Relaxed structures from a DFT study of these cases:
- a Si vacancy with added 2 H near the interface of Si3N4 on Si(001)
- a Si vacancy near the interface of Si3N4 on Si(001)

They can include metastable forms and reference structures, such as a clean host or a free molecule. Learned potentials proposed many of the starting structures, and made any amorphous part.

A periodic cell (H20N72Si162, charge +2), relaxed in r2SCAN:
254
Lattice="11.5491 0 0 0 11.5491 0 0.5542 0.4135 28.1478" pbc="T T T"
N 6.845 3.515 0.03
Si 6.552 8.935 0.037
N 11.395 4.998 0.08
N 6.557 10.626 0.128
H 0.084 5.973 0.227
N 4.024 3.92 0.463
N 4.152 0.206 0.575
Si 9.711 0.443 0.785
Si 9.918 4.536 0.97
Si 9.71 8.451 0.961
Si 2.465 3.444 1.133
Si 5.626 3.791 1.213
Si 2.542 11.513 1.236
Si 2.806 7.722 1.335
Si 5.643 11.406 1.411
Si 5.203 7.828 1.55
Si 9.957 2.357 2.222
Si 2.118 5.661 2.353
Si 9.762 6.376 2.375
Si 5.875 5.803 2.514
Si 9.624 10.188 2.483
Si 5.983 1.916 2.584
Si 2.155 9.632 2.589
Si 2.26 1.806 2.711
Si 5.711 9.67 2.937
Si 8.025 2.175 3.733
Si 0.176 6.062 3.702
Si 0.195 2.159 3.788
Si 7.865 6.057 3.776
Si 0.087 9.894 3.768
Si 3.959 5.78 3.9
Si 7.816 9.862 3.96
Si 4.138 1.95 4.063
Si 3.833 9.75 4.229
Si 0.178 4.123 5.12
Si 7.923 4.094 5.134
Si 0.159 7.937 5.148
Si 0.159 0.239 5.193
Si 7.888 0.285 5.232
Si 4.047 3.945 5.327
Si 3.953 7.71 5.335
Si 7.848 7.896 5.252
Si 4 0.138 5.501
Si 9.826 4.082 6.529
Si 9.807 0.208 6.6
Si 2.055 4.06 6.578
Si 6.022 4.064 6.592
Si 2.01 7.88 6.62
Si 5.932 7.866 6.625
Si 9.804 7.888 6.565
Si 2.001 0.232 6.688
Si 6.007 0.216 6.69
Si 9.817 2.171 7.925
Si 2.034 2.177 7.992
Si 5.978 2.168 7.999
Si 2.051 5.967 7.973
Si 5.978 5.966 8.007
Si 9.82 5.976 7.953
Si 2.063 9.805 7.979
Si 5.972 9.796 7.99
Si 9.814 9.808 7.954
Si 4 2.185 9.301
Si 7.918 2.175 9.328
Si 3.994 6.007 9.311
Si 4.01 9.822 9.311
Si 7.896 9.802 9.345
Si 11.684 2.181 9.363
Si 7.918 5.994 9.355
Si 11.708 5.982 9.366
Si 11.713 9.799 9.367
Si 4.006 0.225 10.613
Si 7.927 0.226 10.645
Si 11.726 0.221 10.66
Si 3.986 4.099 10.681
Si 7.912 4.074 10.733
Si 4 7.912 10.715
Si 11.717 4.092 10.751
Si 7.923 7.907 10.752
Si 11.734 7.884 10.767
Si 5.947 0.257 11.923
Si 9.829 0.181 12.044
Si 2.105 0.252 12.006
Si 5.919 4.117 12.007
Si 2.101 4.114 12.109
Si 9.82 4.09 12.133
Si 5.941 7.879 12.054
Si 2.104 7.933 12.164
Si 9.829 7.93 12.168
Si 6.042 9.891 13.25
Si 5.897 2.166 13.288
Si 9.882 2.089 13.386
Si 2.136 2.151 13.402
Si 2.061 9.95 13.436
Si 5.917 5.96 13.475
Si 9.759 6 13.534
Si 9.922 9.893 13.523
Si 2.132 5.991 13.567
Si 7.844 2.059 14.532
Si 4.106 10.047 14.555
Si 7.883 9.76 14.695
Si 11.808 2.062 14.8
Si 4.03 2.246 14.799
Si 7.792 5.897 14.89
Si 11.705 6.075 14.87
Si 4.078 6.012 14.992
Si 11.814 10.035 15.034
Si 4.165 8.221 15.935
Si 7.808 11.749 15.899
Si 4.137 0.296 16.028
Si 11.575 4.008 16.024
Si 7.822 3.799 16.05
Si 7.77 7.883 16.151
Si 11.829 8.007 16.242
Si 4.105 3.983 16.471
Si 11.641 0.496 16.624
H 9.564 9.782 17.149
Si 9.718 3.227 17.287
Si 9.736 8.294 17.31
Si 2.379 8.475 17.345
Si 9.479 0.767 17.413
Si 1.868 4.143 17.396
Si 5.997 11.708 17.424
Si 5.905 8.528 17.473
Si 6.177 3.248 17.66
H 2.437 10.795 17.684
H 1.873 1.119 18.125
N 0.859 1.024 18.223
N 2.227 9.969 18.233
N 6.09 10.138 18.18
N 6.264 1.569 18.449
N 2.727 7.245 18.512
N 5.622 7.36 18.723
N 9.755 4.06 18.852
H 6.403 6.734 18.9
H 11.55 7.103 18.907
H 6.796 10.091 18.927
N 6.636 4.338 18.967
N 1.325 4.532 18.958
N 4.006 5.042 19.445
Si 4.165 6.775 19.4
N 11.092 9.884 19.39
Si 1.324 7.272 19.544
Si 9.809 11.088 19.47
Si 9.816 8.648 19.613
Si 8.204 4.072 19.697
Si 11.283 4.195 19.722
Si 1.248 10.113 19.681
Si 0.5 1.171 20.011
N 8.676 9.951 20.1
Si 6.414 1.665 20.228
Si 5.359 4.266 20.215
Si 2.475 4.879 20.307
N 10.465 0.695 20.483
N 0.412 2.8 20.519
N 1.601 8.697 20.495
N 7.817 2.606 20.613
N 5.099 2.668 20.706
N 1.583 11.511 20.709
H 9.867 1.457 20.795
N 1.725 6.305 20.844
H 4.008 10.24 20.821
N 9.308 7.693 20.987
N 8.393 5.022 21.118
H 6.081 8.593 21.068
N 10.963 4.986 21.245
N 4.138 7.141 21.163
N 5.992 0.517 21.49
Si 2.563 7.724 21.508
H 6.524 5.753 21.626
Si 8.319 9.127 21.61
N 5.769 5.08 21.677
Si 9.624 6.098 21.701
N 3.089 4.333 21.821
N 6.591 9.151 21.752
N 3.968 10.363 21.835
Si 11.248 3.394 21.985
Si 8.295 3.555 22.01
Si 4.88 1.744 22.156
Si 4.277 5.691 22.222
Si 2.625 11.438 22.178
N 3.167 1.529 22.343
Si 5.681 10.524 22.284
N 9.776 2.731 22.377
H 11.578 8.745 22.495
Si 2.51 3.052 22.833
H 11 11.508 22.788
N 11.299 7.931 23.033
N 2.402 8.063 23.094
N 0.82 2.966 23.161
N 8.95 9.483 23.226
N 9.31 6.363 23.43
N 7.991 3.762 23.716
N 8.213 0.9 23.845
N 5.434 1.999 23.807
Si 9.819 8.039 23.836
N 2.076 10.809 23.765
N 10.877 11.477 23.801
Si 9.101 2.365 23.906
N 4.209 5.924 23.918
Si 1.103 7.398 23.915
N 6.034 10.789 23.991
N 1.357 5.754 24.063
Si 9.217 11.035 24.169
H 4.414 7.891 24.253
Si 2.655 9.228 24.3
Si 6.579 0.844 24.435
N 3.07 3.491 24.369
H 0.586 5.244 24.484
Si 8.391 5.283 24.487
Si 2.815 5.17 24.737
N 4.286 8.802 24.683
Si 11.985 2.709 24.808
Si 0.791 11.508 24.755
N 7.044 6.266 24.882
Si 5.493 5.611 25.015
N 10.281 2.473 25.063
Si 4.461 2.763 25.063
N 1.399 8.403 25.309
Si 5.546 9.74 25.284
N 1.293 1.454 25.511
N 10.095 8.366 25.555
N 5.23 4.109 25.784
N 11.95 4.054 25.869
N 8.806 10.806 25.851
N 9.111 4.842 26.017
N 11.9 10.684 26.137
N 6.572 0.975 26.179
Si 10.314 3.687 26.241
N 3.921 1.7 26.309
N 6.976 8.813 26.281
Si 11.663 9.007 26.254
Si 6.766 7.048 26.44
Si 8.816 9.195 26.352
N 2.805 5.313 26.475
N 4.748 10.547 26.529
N 5.189 6.492 26.563
Si 2.299 1.69 26.925
Si 5.033 0.605 26.996
H 4.02 10.014 26.985
Si 8.001 11.914 27.021
Si 1.407 4.546 27.139
Si 4.432 5.038 27.062
H 10.294 3.24 27.635
Si 8.577 5.057 27.679
N 7.789 6.56 27.687
Si 11.998 11.049 27.815
N 9.035 1.311 27.889
N 2.049 3.157 27.926
N 11.599 9.224 28.024
N 2.031 11.865 27.996
H 7.727 2.958 28.116
H 8.38 7.29 28.074
H 2.973 8.32 28.054
N 8.835 8.982 28.064

A periodic cell (H20N72Si162, charge +2), relaxed in r2SCAN:
254
Lattice="11.5491 0 0 0 11.5491 0 0.5542 0.4135 28.1478" pbc="T T T"
N 6.861 3.529 0.027
N 11.4 5.028 0.103
Si 6.562 8.95 0.054
N 6.557 10.638 0.131
H 0.097 5.996 0.272
N 4.036 3.933 0.468
N 4.156 0.218 0.581
Si 9.718 0.451 0.804
Si 9.919 4.557 0.982
Si 9.72 8.462 0.972
Si 2.48 3.458 1.149
Si 5.64 3.795 1.212
Si 2.548 11.517 1.244
Si 2.813 7.72 1.326
Si 5.646 11.413 1.419
Si 5.208 7.827 1.548
Si 9.969 2.366 2.223
Si 2.125 5.659 2.347
Si 9.767 6.387 2.383
Si 5.885 5.801 2.509
Si 9.633 10.195 2.491
Si 5.995 1.916 2.579
Si 2.163 9.627 2.581
Si 2.27 1.805 2.712
Si 5.718 9.668 2.934
Si 8.039 2.156 3.726
Si 0.184 6.048 3.701
Si 0.204 2.142 3.789
Si 7.872 6.044 3.773
Si 0.098 9.875 3.769
Si 3.967 5.763 3.889
Si 7.825 9.842 3.955
Si 4.151 1.925 4.058
Si 3.839 9.728 4.222
Si 0.188 4.104 5.114
Si 7.933 4.073 5.118
Si 0.169 7.916 5.145
Si 0.169 0.216 5.192
Si 7.897 0.263 5.225
Si 7.855 7.876 5.245
Si 4.053 3.921 5.307
Si 3.956 7.687 5.321
Si 4.008 0.113 5.494
Si 9.833 4.047 6.514
Si 9.815 0.17 6.595
Si 2.069 4.023 6.564
Si 6.029 4.024 6.564
Si 2.023 7.841 6.613
Si 5.936 7.831 6.603
Si 9.81 7.85 6.554
Si 2.015 0.195 6.684
Si 6.017 0.177 6.679
Si 9.822 2.136 7.911
Si 9.824 5.935 7.937
Si 9.815 9.761 7.947
Si 2.045 2.142 7.981
Si 5.983 2.134 7.976
Si 2.065 5.924 7.959
Si 5.978 5.922 7.968
Si 5.976 9.75 7.971
Si 2.074 9.762 7.969
Si 4.015 2.142 9.286
Si 7.919 2.133 9.306
Si 11.694 2.139 9.343
Si 4.016 5.948 9.287
Si 7.906 5.933 9.315
Si 11.719 5.921 9.338
Si 7.891 9.732 9.33
Si 11.722 9.736 9.347
Si 4.024 9.764 9.298
Si 4.025 0.172 10.584
Si 7.906 0.171 10.602
Si 11.728 0.166 10.619
Si 7.892 4.03 10.711
Si 11.729 4.043 10.736
Si 4.006 4.052 10.671
Si 4.024 7.842 10.693
Si 7.899 7.821 10.729
Si 11.744 7.812 10.74
Si 2.115 0.192 11.946
Si 5.953 0.202 11.915
Si 5.923 4.059 12.026
Si 9.817 11.667 11.97
Si 2.124 4.066 12.089
Si 9.812 4.066 12.082
Si 2.128 7.817 12.12
Si 5.94 7.782 12.072
Si 9.819 7.791 12.104
Si 6.059 9.824 13.226
Si 9.807 2.047 13.272
Si 2.163 2.081 13.34
Si 5.888 2.096 13.308
Si 2.101 9.854 13.321
Si 9.84 9.775 13.376
Si 5.894 5.875 13.536
Si 2.154 5.915 13.588
Si 9.788 5.917 13.559
Si 7.853 2.021 14.537
Si 4.112 9.913 14.511
Si 11.759 2.085 14.605
Si 7.896 9.708 14.687
Si 4.011 2.196 14.815
Si 11.776 9.781 14.769
Si 7.812 5.831 14.904
Si 11.741 5.935 14.916
Si 4.05 5.851 15.088
Si 11.397 0.243 15.943
Si 4.195 8.12 15.927
Si 4.322 11.745 15.913
Si 7.881 11.704 15.903
Si 7.842 3.744 16.082
Si 11.685 3.869 16.075
Si 7.803 7.835 16.153
Si 11.846 7.924 16.224
Si 3.949 3.789 16.617
H 9.638 9.789 17.1
Si 9.781 3.222 17.287
Si 9.766 8.304 17.306
Si 2.406 8.512 17.296
Si 9.645 0.769 17.378
Si 6.076 11.66 17.447
Si 5.938 8.482 17.468
Si 6.148 3.211 17.647
H 2.151 10.908 17.554
Si 1.702 3.333 17.737
N 2.201 10.065 18.122
N 6.122 10.088 18.193
N 1.344 1.781 18.374
N 6.297 1.523 18.465
N 2.782 7.352 18.521
N 5.669 7.334 18.737
H 6.397 6.629 18.823
N 9.785 4.051 18.872
N 6.63 4.321 18.947
N 1.289 4.621 18.934
H 11.589 7.235 18.903
H 6.823 10.038 18.943
N 4.001 5.071 19.443
Si 4.188 6.796 19.403
N 11.165 9.926 19.397
Si 1.373 7.316 19.526
Si 9.959 11.181 19.474
Si 9.848 8.728 19.612
Si 1.3 10.113 19.608
Si 8.211 4.083 19.678
Si 11.31 4.307 19.771
Si 0.698 1.494 19.904
H 2.664 0.347 20.063
N 8.788 10.092 20.14
Si 6.431 1.679 20.232
Si 5.349 4.279 20.195
Si 2.439 4.903 20.268
N 10.718 0.816 20.389
N 1.696 8.768 20.486
N 7.821 2.631 20.619
N 1.803 11.618 20.557
N 5.093 2.676 20.691
N 0.473 2.983 20.668
H 10.122 1.526 20.818
N 1.737 6.358 20.84
H 3.991 10.123 20.935
N 9.305 7.775 20.975
N 8.375 5.065 21.092
H 6.133 8.635 21.07
N 4.163 7.168 21.174
N 10.934 5.107 21.293
N 6.011 0.559 21.52
Si 2.589 7.745 21.516
H 6.519 5.748 21.616
Si 8.368 9.217 21.609
N 5.764 5.075 21.671
Si 9.581 6.17 21.692
N 6.642 9.223 21.729
N 3.073 4.371 21.81
N 4.016 10.389 21.918
Si 8.294 3.602 22
Si 11.239 3.526 22.063
Si 4.906 1.798 22.172
Si 4.277 5.699 22.215
Si 5.738 10.571 22.31
Si 2.723 11.468 22.318
N 3.18 1.568 22.371
N 9.78 2.776 22.374
H 11.586 8.803 22.526
Si 2.497 3.113 22.843
H 11.006 11.607 22.811
N 11.301 7.98 23.044
N 2.403 8.1 23.099
N 0.815 3.039 23.22
N 8.971 9.546 23.236
N 9.277 6.434 23.422
N 7.995 3.818 23.709
N 5.445 2.034 23.825
Si 9.818 8.089 23.843
N 2.08 10.838 23.807
N 10.888 11.53 23.821
N 8.223 0.949 23.86
Si 9.102 2.421 23.907
N 4.21 5.952 23.917
Si 1.102 7.429 23.918
N 6.064 10.821 24.016
N 1.354 5.788 24.086
H 4.442 7.928 24.234
Si 9.224 11.084 24.189
Si 2.67 9.232 24.331
N 3.083 3.528 24.376
Si 6.594 0.883 24.459
H 0.593 5.287 24.538
Si 8.384 5.338 24.485
N 4.305 8.824 24.694
Si 11.982 2.749 24.848
Si 2.82 5.205 24.751
Si 0.783 11.552 24.792
N 7.034 6.309 24.889
Si 5.487 5.648 25.023
N 10.275 2.52 25.072
Si 4.467 2.8 25.079
N 1.404 8.429 25.32
Si 5.563 9.766 25.301
N 1.294 1.489 25.538
N 10.099 8.398 25.562
N 5.237 4.145 25.794
N 11.945 4.09 25.907
N 8.809 10.837 25.862
N 9.112 4.898 26.012
N 6.579 1.011 26.199
N 11.894 10.708 26.154
N 3.925 1.732 26.32
Si 10.301 3.733 26.251
N 6.982 8.842 26.291
Si 11.666 9.029 26.268
Si 8.82 9.224 26.363
N 2.809 5.338 26.489
Si 6.763 7.077 26.452
N 4.741 10.582 26.522
N 5.184 6.525 26.574
Si 2.307 1.718 26.949
Si 5.037 0.634 27.008
H 4.04 10.037 27.008
Si 8.005 11.938 27.041
Si 4.438 5.066 27.076
Si 1.414 4.577 27.167
H 10.242 3.259 27.632
Si 8.58 5.087 27.683
N 7.783 6.584 27.697
Si 12.003 11.068 27.835
N 9.043 1.325 27.909
N 2.054 3.181 27.944
H 2.986 8.318 28.044
N 11.61 9.238 28.034
N 2.039 11.882 28.002
H 7.756 2.975 28.119
H 8.378 7.312 28.083
N 8.845 9 28.072

A periodic cell (H20N72Si162, charge +1, net moment 1 μB), relaxed in r2SCAN:
254
Lattice="11.5491 0 0 0 11.5491 0 0.5542 0.4135 28.1478" pbc="T T T"
N 6.865 3.533 0.029
Si 6.565 8.953 0.045
N 11.404 5.031 0.101
N 6.559 10.642 0.124
H 0.106 5.997 0.273
N 4.04 3.935 0.469
N 4.16 0.226 0.577
Si 9.719 0.462 0.795
Si 9.923 4.563 0.983
Si 9.722 8.473 0.969
Si 2.483 3.458 1.148
Si 5.644 3.798 1.214
Si 2.552 11.518 1.238
Si 2.818 7.721 1.323
Si 5.649 11.416 1.414
Si 5.213 7.832 1.544
Si 9.971 2.371 2.216
Si 2.129 5.661 2.343
Si 9.773 6.395 2.378
Si 5.889 5.807 2.507
Si 9.637 10.208 2.483
Si 5.998 1.917 2.576
Si 2.168 9.632 2.573
Si 2.272 1.802 2.706
Si 5.721 9.675 2.928
Si 8.042 2.159 3.722
Si 0.189 6.053 3.699
Si 0.205 2.144 3.784
Si 7.877 6.049 3.77
Si 0.104 9.879 3.763
Si 3.97 5.768 3.886
Si 7.83 9.845 3.95
Si 4.152 1.926 4.053
Si 3.844 9.729 4.218
Si 0.19 4.104 5.104
Si 7.935 4.076 5.112
Si 0.173 7.923 5.138
Si 0.171 0.219 5.188
Si 7.899 0.266 5.221
Si 7.857 7.883 5.24
Si 4.053 3.923 5.299
Si 3.955 7.694 5.317
Si 4.01 0.116 5.489
Si 9.836 4.05 6.508
Si 9.816 7.854 6.548
Si 9.816 0.172 6.592
Si 2.069 4.024 6.558
Si 6.028 4.026 6.557
Si 2.026 7.841 6.61
Si 5.937 7.833 6.598
Si 2.018 0.196 6.682
Si 6.018 0.18 6.677
Si 9.82 2.142 7.907
Si 9.827 5.939 7.925
Si 9.813 9.764 7.943
Si 2.046 2.145 7.979
Si 5.983 2.139 7.973
Si 2.063 5.924 7.953
Si 5.976 5.924 7.958
Si 2.074 9.763 7.969
Si 5.977 9.752 7.969
Si 4.015 2.145 9.287
Si 7.919 2.138 9.305
Si 11.693 2.142 9.341
Si 4.014 5.947 9.281
Si 7.907 5.934 9.299
Si 11.72 5.921 9.33
Si 7.892 9.735 9.33
Si 11.722 9.738 9.344
Si 4.026 9.767 9.298
Si 4.026 0.176 10.587
Si 7.9 0.177 10.6
Si 11.723 0.168 10.618
Si 7.891 4.047 10.702
Si 11.726 4.049 10.734
Si 4.005 4.058 10.673
Si 4.024 7.839 10.689
Si 7.891 7.811 10.715
Si 11.74 7.809 10.733
Si 2.111 0.194 11.947
Si 5.956 0.209 11.92
Si 5.927 4.069 12.026
Si 9.811 11.668 11.966
Si 2.119 4.069 12.091
Si 9.807 4.068 12.081
Si 2.126 7.818 12.113
Si 5.943 7.792 12.066
Si 9.81 7.779 12.091
Si 6.027 9.827 13.232
Si 2.162 2.086 13.342
Si 5.883 2.114 13.306
Si 9.8 2.053 13.268
Si 2.096 9.849 13.318
Si 9.812 9.758 13.352
Si 5.891 5.891 13.539
Si 2.147 5.92 13.592
Si 9.79 5.918 13.569
Si 7.852 2.021 14.535
Si 4.098 9.942 14.52
Si 11.755 2.06 14.605
Si 7.88 9.707 14.677
Si 11.748 9.742 14.731
Si 4.02 2.197 14.806
Si 7.809 5.835 14.909
Si 11.743 5.93 14.941
Si 4.042 5.893 15.091
Si 7.881 11.7 15.899
Si 11.365 11.729 15.885
Si 4.136 8.166 15.955
Si 4.227 11.761 15.967
Si 7.848 3.742 16.083
Si 11.691 3.842 16.089
Si 7.775 7.843 16.153
Si 11.815 7.935 16.247
Si 3.982 3.819 16.587
H 9.616 9.784 17.112
Si 9.783 3.198 17.294
Si 9.733 8.3 17.32
Si 2.344 8.558 17.345
Si 9.659 0.736 17.358
Si 6.075 11.675 17.422
Si 5.907 8.496 17.464
Si 6.157 3.214 17.653
Si 1.772 3.446 17.731
H 1.921 1.09 17.979
H 2.92 10.725 18.056
N 2.105 10.123 18.163
N 6.085 10.104 18.189
N 6.292 1.533 18.461
N 1.526 1.859 18.512
N 2.747 7.353 18.535
N 5.638 7.343 18.729
H 6.38 6.657 18.836
N 9.789 4.028 18.879
H 11.563 7.212 18.946
N 6.633 4.328 18.951
N 1.289 4.624 18.954
H 6.773 10.05 18.95
N 3.994 5.071 19.448
Si 4.164 6.801 19.405
N 11.154 9.9 19.409
Si 9.955 11.159 19.451
Si 1.351 7.326 19.564
Si 9.84 8.72 19.623
Si 8.21 4.078 19.683
Si 1.28 10.157 19.726
Si 11.31 4.288 19.779
Si 0.78 1.419 20.057
N 8.776 10.089 20.141
Si 6.423 1.68 20.233
Si 5.35 4.285 20.2
N 10.681 0.882 20.267
Si 2.443 4.906 20.296
H 10.048 1.635 20.523
N 1.658 8.754 20.533
N 7.825 2.625 20.62
N 5.1 2.686 20.696
N 0.498 2.971 20.675
N 1.649 11.562 20.716
N 1.739 6.353 20.861
H 4.024 10.236 20.87
N 9.297 7.768 20.984
N 8.38 5.06 21.094
H 6.115 8.618 21.092
N 4.162 7.169 21.176
N 10.937 5.095 21.289
N 6 0.556 21.513
Si 2.592 7.751 21.533
H 6.519 5.767 21.61
Si 8.356 9.217 21.612
N 5.77 5.088 21.671
Si 9.583 6.165 21.695
N 6.63 9.221 21.733
N 3.085 4.375 21.826
N 3.996 10.392 21.878
Si 8.295 3.598 22.005
Si 11.245 3.517 22.067
Si 4.884 1.789 22.163
Si 4.281 5.705 22.222
Si 2.657 11.474 22.205
Si 5.707 10.569 22.301
N 3.167 1.575 22.363
N 9.783 2.786 22.383
H 11.599 8.784 22.507
Si 2.504 3.107 22.849
H 11.02 11.582 22.801
N 11.311 7.976 23.049
N 2.42 8.088 23.118
N 0.819 3.046 23.227
N 8.972 9.545 23.235
N 9.283 6.429 23.424
N 7.992 3.815 23.714
N 5.441 2.034 23.816
Si 9.825 8.09 23.839
N 2.09 10.843 23.781
N 10.892 11.534 23.811
N 8.224 0.948 23.856
Si 9.105 2.418 23.91
N 4.218 5.952 23.923
Si 1.112 7.434 23.932
N 6.057 10.823 24.007
N 1.358 5.791 24.097
Si 9.232 11.087 24.182
H 4.434 7.925 24.251
Si 2.672 9.258 24.318
Si 6.591 0.883 24.447
N 3.085 3.53 24.382
H 0.596 5.285 24.542
Si 8.389 5.334 24.487
N 4.306 8.831 24.693
Si 2.825 5.205 24.754
Si 0.803 11.545 24.768
Si 11.984 2.745 24.85
N 7.04 6.307 24.89
Si 5.494 5.645 25.025
N 10.276 2.516 25.078
Si 4.47 2.799 25.074
N 1.412 8.439 25.325
Si 5.563 9.771 25.294
N 1.3 1.487 25.533
N 10.103 8.4 25.559
N 5.242 4.142 25.795
N 11.947 4.086 25.91
N 8.814 10.841 25.857
N 9.117 4.895 26.015
N 11.898 10.717 26.142
N 6.581 1.012 26.19
N 3.93 1.733 26.318
Si 10.305 3.73 26.255
N 6.987 8.844 26.286
Si 11.671 9.04 26.263
Si 8.825 9.229 26.358
N 2.814 5.339 26.493
Si 6.768 7.08 26.451
N 4.752 10.582 26.526
N 5.192 6.523 26.576
Si 2.311 1.718 26.942
Si 5.041 0.636 27.004
H 4.037 10.043 26.996
Si 8.006 11.942 27.033
Si 4.443 5.065 27.076
Si 1.418 4.577 27.167
H 10.253 3.261 27.637
Si 8.585 5.089 27.685
N 7.79 6.588 27.696
Si 12.004 11.079 27.822
N 9.038 1.333 27.902
N 2.059 3.181 27.943
H 2.99 8.317 28.04
N 11.609 9.252 28.029
N 2.043 11.883 27.996
H 7.76 2.979 28.12
H 8.387 7.317 28.077
N 8.847 9.005 28.067
